Relaxed structures from a DFT study of Sb substituting for Si at the coincidence interface of Si-terminated NiSi2(111) with Ti-terminated TiN(111)

They can include metastable forms and reference structures, such as a clean host or a free molecule. Learned potentials proposed many of the starting structures, and made any amorphous part.

A periodic cell (N36Ni35SbSi69Ti48), relaxed in r2SCAN with the first 45 atoms held:
189
Lattice="9.52 3.2978 0 -7.616 6.5957 0 0 0 25.4853" pbc="T T T"
N 3.16 1.16 19.832
N 0.298 1.735 19.925
N 5.089 3.35 19.925
N -3.524 4.99 19.925
N -2.553 2.259 19.969
N 7.909 2.808 19.999
N 2.236 3.923 19.963
N -0.642 4.45 19.999
N -6.387 5.575 19.963
N 4.115 6.116 19.999
N 1.256 6.656 20.042
N -1.602 7.174 19.963
Ti 4.713 1.685 20.968
Ti 1.928 2.243 20.968
Ti -4.779 6.147 20.968
Ti -0.06 0.109 21.111
Ti 3.859 4.474 21.111
Ti -1.936 5.493 21.111
Ti -0.968 2.774 21.222
Ti -3.791 3.374 21.222
Ti 6.621 3.927 21.222
Ti 0.981 4.978 21.207
Ti 2.846 7.258 21.207
Ti -0.061 7.733 21.207
Si 1.123 2.339 23.24
Si 5.199 2.334 23.24
Si -4.46 5.403 23.24
Si 2.999 5.609 23.225
Si -0.523 5.67 23.225
Si 1.291 8.69 23.225
Si -2.553 2.259 23.274
Ni 3.16 1.16 23.7
Ni -0.689 1.115 23.899
Ni -2.493 4.446 23.899
Ni 5.044 4.515 23.899
Ni 1.221 4.475 24.158
Ni 3.162 7.718 24.158
Ni -0.617 7.777 24.158
Si -0.659 3.339 24.746
Si 3.171 3.349 24.654
Si 6.956 3.378 24.746
Si -6.358 6.672 24.654
Si -2.567 6.651 24.654
Si 5.086 6.657 24.746
Si 1.256 6.656 24.872
Si 3.161 1.156 0.639
Si -0.651 1.149 0.748
Si -2.542 4.451 0.748
Si 5.061 4.461 0.749
Si 1.259 4.459 0.9
Si -0.642 7.747 0.9
Si 3.158 7.751 0.9
Ni 3.199 3.326 1.543
Ni -2.591 6.63 1.54
Ni -6.354 6.698 1.544
Ni -0.669 3.328 1.588
Ni 6.96 3.386 1.587
Ni 5.099 6.643 1.588
Ni 1.261 6.653 1.692
Si 5.075 2.231 2.336
Si 1.273 2.27 2.343
Si -0.666 5.541 2.344
Si 3.184 5.534 2.349
Si -4.475 5.554 2.337
Si 1.262 8.876 2.348
Si -2.548 2.252 2.39
Si -0.649 3.339 3.91
Si 3.195 3.328 3.881
Si 6.969 3.358 3.908
Si -2.573 6.626 3.877
Si 5.081 6.641 3.91
Si -6.356 6.681 3.882
Si 1.267 6.648 3.957
Ni -2.547 2.247 4.724
Ni 5.096 2.207 4.661
Ni 1.279 2.286 4.675
Ni -4.494 5.542 4.663
Ni -0.65 5.545 4.652
Ni 3.179 5.53 4.663
Ni 1.264 8.863 4.661
Si -0.612 1.156 5.437
Si 5.062 4.407 5.428
Si -2.562 4.474 5.413
Si 3.169 1.147 5.455
Si 1.263 4.469 5.473
Si -0.622 7.733 5.469
Si 3.145 7.733 5.462
Si -2.543 2.239 7.019
Si 5.071 2.198 7.011
Si 1.299 2.257 7.021
Si 3.156 5.517 7
Si -4.48 5.567 7.009
Si -0.637 5.567 6.991
Si 1.28 8.845 7
Ni -0.598 1.129 7.728
Ni 3.171 1.144 7.743
Ni 5.034 4.391 7.711
Ni -2.538 4.503 7.685
Ni 1.268 4.48 7.803
Ni -0.605 7.721 7.797
Ni 3.124 7.722 7.78
Si -0.632 3.331 8.445
Si 5.085 6.633 8.382
Si 6.973 3.349 8.458
Si 3.126 3.262 8.699
Si 1.251 6.633 8.674
Si -6.277 6.659 8.67
Si -2.587 6.728 8.712
Si -2.481 4.431 9.934
Si -0.614 1.14 10.039
Si 5.018 4.372 10.02
Si 3.096 7.705 10.11
Si 1.249 4.481 10.171
Si -0.593 7.767 10.152
Ni 5.117 6.503 10.575
Ni -0.697 3.35 10.69
Ni 7.005 3.41 10.689
Ni -6.411 6.592 11.002
Ni 3.081 3.46 11.058
Ni 1.257 6.653 11.09
Ni -2.401 6.809 11.079
Si -2.544 2.239 11.633
Si 0.894 2.215 11.71
Si 5.213 2.609 11.715
Sb -4.26 5.271 11.695
Si -0.642 5.448 11.678
Si 3.27 5.651 11.677
Si 1.159 8.903 11.678
Si 3.148 1.299 11.793
Ti -0.941 2.862 13.694
Ti 6.678 3.856 13.697
Ti 0.972 5.045 13.735
Ti 5.647 6.63 13.727
Ti -0.001 7.71 13.73
Ti 0.009 0.086 13.83
Ti 3.798 4.418 13.823
Ti -1.939 5.578 13.845
Ti 2.795 7.212 13.765
Ti 4.739 1.662 13.908
Ti 1.927 2.287 13.914
Ti -4.826 6.165 13.989
N -1.282 1.184 14.906
N -2.256 3.901 14.914
N 5.397 4.985 14.915
N 6.361 2.246 14.961
N 3.513 2.809 15.036
N 0.612 3.395 14.965
N -5.117 4.439 14.982
N 2.536 5.574 14.968
N -0.319 6.091 14.969
N -3.204 6.63 15.05
N 1.547 8.31 14.97
N 1.541 0.658 15.053
Ti -2.551 2.258 16.137
Ti 3.16 1.17 16.245
Ti 0.277 1.727 16.198
Ti 7.91 2.811 16.17
Ti 5.087 3.372 16.192
Ti 2.209 3.93 16.203
Ti -0.648 4.452 16.173
Ti -3.506 4.981 16.207
Ti -6.382 5.553 16.217
Ti 4.115 6.112 16.181
Ti 1.251 6.657 16.199
Ti -1.591 7.198 16.206
N -0.044 0.061 17.464
N 4.771 1.717 17.461
N 1.871 2.282 17.461
N -0.983 2.815 17.462
N -3.818 3.344 17.462
N 6.659 3.919 17.46
N 3.803 4.48 17.462
N 0.938 5.019 17.47
N -1.902 5.538 17.464
N -4.783 6.085 17.464
N 2.831 7.201 17.473
N -0.005 7.751 17.47
Ti 1.553 0.608 18.694
Ti -1.287 1.159 18.744
Ti 6.364 2.26 18.737
Ti 3.482 2.828 18.692
Ti 0.605 3.386 18.737
Ti -2.233 3.905 18.745
Ti -5.107 4.431 18.741
Ti 5.381 5.011 18.743
Ti -3.173 6.643 18.695
Ti 2.519 5.567 18.772
Ti -0.32 6.107 18.771
Ti 1.566 8.297 18.772

A periodic cell (N36Ni35SbSi69Ti48), relaxed in r2SCAN with the first 45 atoms held:
189
Lattice="9.52 3.2978 0 -7.616 6.5957 0 0 0 25.4853" pbc="T T T"
N 3.16 1.16 19.832
N 0.298 1.735 19.925
N 5.089 3.35 19.925
N -3.524 4.99 19.925
N -2.553 2.259 19.969
N 7.909 2.808 19.999
N 2.236 3.923 19.963
N -0.642 4.45 19.999
N -6.387 5.575 19.963
N 4.115 6.116 19.999
N 1.256 6.656 20.042
N -1.602 7.174 19.963
Ti 4.713 1.685 20.968
Ti 1.928 2.243 20.968
Ti -4.779 6.147 20.968
Ti -0.06 0.109 21.111
Ti 3.859 4.474 21.111
Ti -1.936 5.493 21.111
Ti -0.968 2.774 21.222
Ti -3.791 3.374 21.222
Ti 6.621 3.927 21.222
Ti 0.981 4.978 21.207
Ti 2.846 7.258 21.207
Ti -0.061 7.733 21.207
Si 1.123 2.339 23.24
Si 5.199 2.334 23.24
Si -4.46 5.403 23.24
Si 2.999 5.609 23.225
Si -0.523 5.67 23.225
Si 1.291 8.69 23.225
Si -2.553 2.259 23.274
Ni 3.16 1.16 23.7
Ni -0.689 1.115 23.899
Ni -2.493 4.446 23.899
Ni 5.044 4.515 23.899
Ni 1.221 4.475 24.158
Ni 3.162 7.718 24.158
Ni -0.617 7.777 24.158
Si -0.659 3.339 24.746
Si 3.171 3.349 24.654
Si 6.956 3.378 24.746
Si -6.358 6.672 24.654
Si -2.567 6.651 24.654
Si 5.086 6.657 24.746
Si 1.256 6.656 24.872
Si 3.194 1.196 0.638
Si -0.615 1.193 0.748
Si -2.508 4.497 0.745
Si 5.098 4.503 0.748
Si 1.3 4.511 0.899
Si -0.6 7.801 0.9
Si 3.195 7.799 0.895
Ni 3.239 3.377 1.538
Ni -6.311 6.745 1.545
Ni -2.548 6.685 1.532
Ni -0.623 3.385 1.578
Ni 7.005 3.444 1.593
Ni 5.14 6.692 1.579
Ni 1.303 6.712 1.695
Si 1.317 2.327 2.331
Si 5.121 2.291 2.327
Si -4.421 5.61 2.328
Si -0.623 5.602 2.34
Si 3.231 5.594 2.341
Si -2.496 2.323 2.382
Si 1.311 8.938 2.359
Si -0.562 3.449 3.893
Si 3.274 3.431 3.873
Si 7.055 3.478 3.913
Si -2.491 6.733 3.866
Si 5.163 6.741 3.898
Si -6.271 6.775 3.883
Si 1.344 6.761 3.961
Ni -4.389 5.64 4.647
Ni 5.182 2.325 4.652
Ni -2.445 2.385 4.712
Ni 1.362 2.389 4.653
Ni 3.259 5.638 4.654
Ni -0.576 5.657 4.651
Ni 1.347 8.984 4.681
Si -0.526 1.293 5.446
Si 3.259 1.26 5.421
Si 5.169 4.541 5.385
Si 1.343 4.583 5.443
Si 3.246 7.85 5.446
Si -2.461 4.593 5.458
Si -0.537 7.854 5.468
Si -2.401 2.438 7.027
Si 1.414 2.43 7
Si 5.201 2.376 6.997
Si -4.317 5.705 6.978
Si -0.529 5.731 6.99
Si 3.287 5.684 6.987
Si 1.398 9.019 7.017
Ni 5.197 4.593 7.64
Ni -0.485 1.339 7.727
Ni 3.306 1.303 7.698
Ni -2.402 4.681 7.774
Ni 1.38 4.661 7.75
Ni -0.501 7.886 7.799
Ni 3.284 7.88 7.763
Si 5.221 6.798 8.426
Si 3.309 3.475 8.524
Si 7.087 3.521 8.462
Si -6.11 6.775 8.527
Si -0.501 3.59 8.55
Si 1.409 6.855 8.618
Si -2.493 6.903 8.722
Si 5.267 4.648 9.95
Si 1.468 4.758 10.045
Si -2.354 4.745 10.097
Si -0.516 7.951 10.141
Si 3.371 7.995 10.179
Sb -0.175 1.333 10.332
Ni 5.324 6.799 10.642
Ni 7.12 3.559 10.729
Ni 3.381 3.696 10.755
Ni -0.474 3.753 10.929
Ni 1.463 6.87 10.979
Ni -2.385 6.947 11.12
Si 3.501 5.821 11.629
Si -2.466 2.424 11.696
Si 5.272 2.777 11.718
Si -4.071 5.424 11.727
Si -0.474 5.884 11.672
Ni -6.138 6.48 11.688
Si 3.212 1.44 11.802
Si 1.2 8.953 11.795
Si 1.503 3.174 11.866
Ti 6.664 3.87 13.704
Ti 3.747 4.377 13.728
Ti 5.619 6.655 13.685
Ti 2.76 7.2 13.742
Ti -0.961 2.832 13.781
Ti 0.894 4.988 13.758
Ti -1.951 5.561 13.778
Ti -0.029 7.685 13.768
Ti -0.014 0.042 13.943
Ti 4.758 1.655 13.894
Ti -4.809 6.143 13.931
Ti 1.888 2.173 13.968
N -2.268 3.884 14.908
N 5.36 4.983 14.876
N 2.507 5.54 14.926
N 4.381 7.732 14.942
N -1.307 1.17 14.951
N 6.351 2.249 14.969
N 3.482 2.783 15.011
N 0.605 3.36 15.014
N -0.352 6.078 14.996
N -3.193 6.614 15.028
N 1.538 8.284 15.009
N 1.541 0.574 15.108
Ti -2.58 2.247 16.145
Ti 4.102 6.085 16.144
Ti 3.155 1.143 16.245
Ti 0.268 1.706 16.238
Ti 7.888 2.799 16.202
Ti 5.065 3.365 16.174
Ti 2.204 3.919 16.2
Ti -0.669 4.442 16.193
Ti -3.511 4.963 16.185
Ti 1.25 6.64 16.202
Ti -1.605 7.189 16.206
Ti 3.142 8.814 16.237
N -0.048 0.041 17.481
N 4.765 1.712 17.455
N 1.872 2.271 17.466
N -0.997 2.805 17.47
N -3.836 3.339 17.455
N 6.641 3.913 17.463
N 3.796 4.472 17.451
N 0.931 5.005 17.472
N -1.913 5.531 17.463
N -4.781 6.072 17.466
N 2.826 7.179 17.474
N -0.014 7.735 17.477
Ti 1.552 0.6 18.701
Ti 6.358 2.257 18.74
Ti 3.479 2.823 18.688
Ti 0.602 3.381 18.743
Ti -2.238 3.901 18.746
Ti 5.372 5.008 18.735
Ti -3.176 6.638 18.692
Ti 4.41 7.722 18.738
Ti -1.295 1.156 18.753
Ti 2.518 5.561 18.767
Ti -0.323 6.103 18.773
Ti 1.562 8.29 18.778

A slab (N36Ni35SbSi69Ti48, net moment 6.2 μB), relaxed in r2SCAN with the first 45 atoms held:
189
Lattice="9.52 3.2978 0 -7.616 6.5957 0 0 0 36.29" pbc="T T F"
N 3.157 1.159 12.534
N 0.295 1.735 12.628
N 5.086 3.35 12.628
N -3.527 4.989 12.628
N -2.555 2.259 12.672
N 7.907 2.807 12.701
N 2.234 3.922 12.666
N -0.645 4.449 12.701
N -6.39 5.574 12.666
N 4.113 6.116 12.701
N 1.253 6.656 12.745
N -1.605 7.173 12.666
Ti 4.711 1.685 13.67
Ti 1.925 2.243 13.67
Ti -4.781 6.147 13.67
Ti -0.062 0.108 13.814
Ti 3.856 4.473 13.814
Ti -1.939 5.492 13.814
Ti -0.971 2.774 13.925
Ti -3.793 3.373 13.925
Ti 6.619 3.927 13.925
Ti 0.979 4.978 13.91
Ti 2.844 7.257 13.91
Ti -0.063 7.733 13.91
Si 1.121 2.339 15.942
Si 5.196 2.333 15.942
Si -4.462 5.402 15.942
Si 2.997 5.608 15.928
Si -0.526 5.669 15.928
Si 1.288 8.69 15.928
Si -2.555 2.259 15.977
Ni 3.157 1.159 16.403
Ni -0.691 1.114 16.601
Ni -2.496 4.445 16.601
Ni 5.042 4.515 16.601
Ni 1.219 4.474 16.86
Ni 3.159 7.717 16.86
Ni -0.619 7.776 16.86
Si -0.662 3.339 17.449
Si 3.169 3.348 17.356
Si 6.954 3.377 17.449
Si -6.36 6.671 17.356
Si -2.569 6.651 17.356
Si 5.083 6.656 17.449
Si 1.253 6.656 17.575
Sb 6.537 5.409 4.304
Ti -0.024 0.06 6.496
Ti 4.754 1.708 6.496
Ti 1.888 2.271 6.495
Ti -0.98 2.806 6.488
Ti -3.831 3.379 6.533
Ti 6.655 3.889 6.532
Ti 3.816 4.471 6.473
Ti 0.942 5.005 6.501
Ti -1.921 5.553 6.496
Ti -4.782 6.104 6.5
Ti 2.841 7.211 6.503
Ti -0.018 7.753 6.506
N 1.562 0.613 7.648
N 3.48 2.818 7.643
N -1.282 1.161 7.659
N 6.324 2.23 7.675
N 0.627 3.362 7.653
N -2.227 3.908 7.659
N -5.117 4.476 7.675
N 5.38 5.011 7.676
N 2.53 5.56 7.653
N -0.331 6.099 7.658
N -3.187 6.653 7.653
N 1.566 8.303 7.663
Ti 3.156 1.161 8.855
Ti 0.296 1.719 8.88
Ti -2.552 2.26 8.893
Ti 7.912 2.806 8.9
Ti 5.062 3.35 8.888
Ti 2.21 3.915 8.872
Ti -0.646 4.452 8.892
Ti -3.511 5.001 8.889
Ti -6.372 5.561 8.88
Ti 4.099 6.115 8.9
Ti 1.253 6.655 8.898
Ti -1.598 7.197 8.881
N 4.753 1.708 10.139
N 1.882 2.269 10.135
N -4.782 6.099 10.139
N -0.039 0.057 10.16
N -0.968 2.807 10.169
N -3.823 3.358 10.171
N 6.645 3.91 10.171
N 3.797 4.478 10.156
N 0.945 5.013 10.169
N -1.904 5.538 10.16
N 2.828 7.21 10.173
N -0.014 7.743 10.173
Ti 1.557 0.604 11.381
Ti 6.359 2.258 11.443
Ti 3.473 2.822 11.38
Ti 0.606 3.382 11.44
Ti -5.108 4.434 11.442
Ti -3.178 6.649 11.379
Ti -1.287 1.156 11.452
Ti -2.234 3.908 11.452
Ti 5.376 5.01 11.452
Ti 2.515 5.563 11.473
Ti -0.324 6.107 11.474
Ti 1.568 8.294 11.473
Si 3.158 1.159 18.836
Si -0.654 1.152 18.946
Si -2.545 4.458 18.945
Si 5.057 4.465 18.945
Si 1.253 4.465 19.095
Si -0.643 7.753 19.095
Si 3.152 7.752 19.095
Ni 3.19 3.332 19.738
Ni -2.591 6.641 19.738
Ni -6.356 6.696 19.739
Ni -0.672 3.332 19.788
Ni 6.955 3.39 19.788
Ni 5.096 6.65 19.787
Ni 1.254 6.656 19.901
Si 5.065 2.242 20.546
Si 1.268 2.269 20.545
Si -4.473 5.562 20.545
Si -2.554 2.259 20.596
Si -0.676 5.544 20.556
Si 3.182 5.54 20.555
Si 1.257 8.883 20.556
Si -0.656 3.343 22.119
Si 3.179 3.345 22.087
Si 6.96 3.373 22.119
Si -2.571 6.646 22.087
Si -6.358 6.678 22.087
Si 5.082 6.656 22.117
Si 1.257 6.656 22.177
Ni 5.07 2.241 22.882
Ni -2.553 2.26 22.933
Ni 1.267 2.274 22.882
Ni -0.668 5.546 22.878
Ni 3.18 5.545 22.877
Ni -4.475 5.559 22.881
Ni 1.255 8.878 22.878
Si -0.637 1.17 23.678
Si 3.159 1.16 23.681
Si 5.065 4.441 23.679
Si -2.569 4.464 23.679
Si 1.258 4.465 23.667
Si -0.645 7.749 23.668
Si 3.151 7.754 23.667
Si 1.261 2.266 25.23
Si 5.064 2.253 25.23
Si -0.658 5.549 25.222
Si -4.466 5.561 25.229
Si 3.172 5.556 25.221
Si 1.249 8.868 25.222
Si -2.554 2.261 25.258
Ni -0.637 1.162 25.984
Ni 3.158 1.162 26.005
Ni 5.056 4.447 25.986
Ni -2.561 4.472 25.986
Ni 1.261 4.468 25.981
Ni -0.647 7.748 25.984
Ni 3.148 7.759 25.982
Si -0.665 3.359 26.776
Si 3.168 3.369 26.805
Si 6.969 3.374 26.778
Si -2.555 6.645 26.808
Si 5.07 6.648 26.778
Si -6.375 6.664 26.804
Si 1.253 6.658 26.79
Si -0.668 1.177 28.414
Si 3.16 1.159 28.378
Si -2.558 4.431 28.416
Si 1.266 4.464 28.355
Si 5.09 4.465 28.417
Si -0.646 7.742 28.358
Si 3.147 7.758 28.356
Ni 6.973 3.308 29.005
Ni -0.608 3.388 29.003
Ni 5.018 6.676 29.006
Ni 3.131 3.346 29.07
Ni -6.337 6.636 29.07
Ni -2.549 6.687 29.073
Ni 1.255 6.655 29.074
Si 1.224 2.258 29.773
Si 5.075 2.287 29.778
Si -4.441 5.532 29.776
Si -0.663 5.537 29.767
Si 3.183 5.556 29.766
Si 1.242 8.876 29.767

A slab (N36Ni35SbSi69Ti48, net moment 7.3 μB), relaxed in r2SCAN with the first 45 atoms held:
189
Lattice="9.52 3.2978 0 -7.616 6.5957 0 0 0 36.29" pbc="T T F"
N 3.157 1.159 12.534
N 0.295 1.735 12.628
N 5.086 3.35 12.628
N -3.527 4.989 12.628
N -2.555 2.259 12.672
N 7.907 2.807 12.701
N 2.234 3.922 12.666
N -0.645 4.449 12.701
N -6.39 5.574 12.666
N 4.113 6.116 12.701
N 1.253 6.656 12.745
N -1.605 7.173 12.666
Ti 4.711 1.685 13.67
Ti 1.925 2.243 13.67
Ti -4.781 6.147 13.67
Ti -0.062 0.108 13.814
Ti 3.856 4.473 13.814
Ti -1.939 5.492 13.814
Ti -0.971 2.774 13.925
Ti -3.793 3.373 13.925
Ti 6.619 3.927 13.925
Ti 0.979 4.978 13.91
Ti 2.844 7.257 13.91
Ti -0.063 7.733 13.91
Si 1.121 2.339 15.942
Si 5.196 2.333 15.942
Si -4.462 5.402 15.942
Si 2.997 5.608 15.928
Si -0.526 5.669 15.928
Si 1.288 8.69 15.928
Si -2.555 2.259 15.977
Ni 3.157 1.159 16.403
Ni -0.691 1.114 16.601
Ni -2.496 4.445 16.601
Ni 5.042 4.515 16.601
Ni 1.219 4.474 16.86
Ni 3.159 7.717 16.86
Ni -0.619 7.776 16.86
Si -0.662 3.339 17.449
Si 3.169 3.348 17.356
Si 6.954 3.377 17.449
Si -6.36 6.671 17.356
Si -2.569 6.651 17.356
Si 5.083 6.656 17.449
Si 1.253 6.656 17.575
Ti -0.021 0.061 6.503
Ti 4.747 1.713 6.5
Ti 1.883 2.263 6.5
Ti -0.972 2.81 6.503
Ti -3.823 3.357 6.503
Ti 6.648 3.912 6.503
Ti 3.792 4.462 6.503
Ti 0.933 5.01 6.506
Ti -1.918 5.555 6.503
Ti -4.777 6.103 6.5
Ti 2.839 7.205 6.506
Ti -0.014 7.757 6.506
N 1.566 0.61 7.652
N -1.29 1.158 7.664
N 6.33 2.257 7.66
N 3.475 2.813 7.652
N 0.62 3.359 7.66
N -2.235 3.906 7.664
N -5.096 4.459 7.66
N 5.378 5.011 7.664
N 2.523 5.562 7.663
N -0.33 6.104 7.663
N -3.187 6.653 7.652
N 1.566 8.303 7.663
Ti 3.157 1.16 8.859
Ti 0.298 1.713 8.882
Ti -2.555 2.259 8.896
Ti 7.915 2.806 8.893
Ti 5.065 3.359 8.882
Ti 2.208 3.915 8.882
Ti -0.648 4.457 8.893
Ti -3.509 5.003 8.882
Ti -6.371 5.557 8.882
Ti 4.107 6.11 8.893
Ti 1.253 6.656 8.902
Ti -1.599 7.2 8.882
N 4.754 1.711 10.138
N 1.881 2.267 10.137
N -4.78 6.097 10.138
N -0.037 0.053 10.159
N -0.97 2.806 10.169
N -3.822 3.358 10.169
N 6.646 3.91 10.169
N 3.795 4.479 10.16
N 0.943 5.013 10.172
N -1.904 5.543 10.159
N 2.83 7.209 10.172
N -0.015 7.746 10.172
Ti 1.559 0.603 11.381
Ti 6.358 2.259 11.441
Ti 3.474 2.821 11.381
Ti 0.604 3.381 11.44
Ti -5.107 4.433 11.44
Ti -3.178 6.649 11.381
Ti -1.287 1.155 11.452
Ti -2.234 3.908 11.452
Ti 5.375 5.01 11.452
Ti 2.515 5.564 11.475
Ti -0.324 6.109 11.475
Ti 1.567 8.294 11.475
Si 3.158 1.159 18.837
Si -0.653 1.151 18.947
Si -2.546 4.459 18.947
Si 5.056 4.463 18.947
Si 1.252 4.465 19.097
Si 3.15 7.75 19.097
Si -0.642 7.751 19.097
Ni 3.188 3.331 19.742
Ni -2.591 6.642 19.744
Ni -6.356 6.693 19.744
Ni -0.673 3.333 19.789
Ni 6.956 3.388 19.79
Ni 5.092 6.648 19.789
Ni 1.253 6.654 19.91
Si 1.264 2.268 20.55
Si 5.065 2.243 20.55
Si -2.555 2.258 20.599
Si -0.678 5.543 20.565
Si 3.181 5.537 20.565
Si -4.473 5.559 20.551
Si 1.257 8.882 20.565
Si -0.66 3.344 22.12
Si 3.173 3.341 22.092
Si 6.96 3.372 22.121
Si -2.574 6.649 22.093
Si -6.357 6.675 22.093
Si 5.078 6.652 22.12
Si 1.254 6.654 22.188
Ni 5.07 2.246 22.892
Ni -2.555 2.258 22.937
Ni 1.258 2.271 22.891
Ni -0.676 5.546 22.896
Ni 3.178 5.537 22.896
Ni -4.473 5.553 22.892
Ni 1.257 8.879 22.896
Si -0.645 1.171 23.693
Si 3.155 1.158 23.675
Si 5.066 4.442 23.695
Si -2.572 4.457 23.695
Si 1.249 4.461 23.676
Si 3.152 7.749 23.677
Si -0.648 7.753 23.676
Si 1.251 2.261 25.23
Si 5.063 2.254 25.23
Si -0.664 5.547 25.235
Si 3.167 5.548 25.235
Si -4.465 5.553 25.231
Si 1.25 8.865 25.235
Si -2.557 2.257 25.253
Ni -0.649 1.164 26.023
Ni 3.155 1.157 25.999
Ni 5.063 4.447 26.025
Ni -2.566 4.456 26.024
Ni 1.25 4.459 26.002
Ni 3.151 7.749 26.002
Ni -0.649 7.751 26.002
Si -0.657 3.359 26.804
Si 3.153 3.354 26.797
Si 6.968 3.355 26.804
Si 5.057 6.648 26.806
Si -6.364 6.653 26.797
Si -2.56 6.655 26.797
Si 1.25 6.653 26.793
Si -0.657 1.159 28.399
Si 3.155 1.153 28.367
Si -2.559 4.443 28.401
Si 1.258 4.451 28.37
Si 5.068 4.452 28.401
Si -0.655 7.743 28.37
Si 3.151 7.753 28.371
Ni 3.158 3.347 29.079
Ni 6.966 3.316 29.076
Ni -0.624 3.37 29.076
Ni 1.25 6.648 29.072
Ni -6.362 6.653 29.079
Ni -2.562 6.65 29.08
Ni 5.028 6.665 29.078
Si 5.057 2.242 29.792
Si 1.262 2.256 29.793
Si 3.147 5.548 29.791
Si -4.47 5.558 29.794
Si -0.652 5.559 29.789
Si 1.258 8.842 29.79
Sb -2.557 2.253 30.381
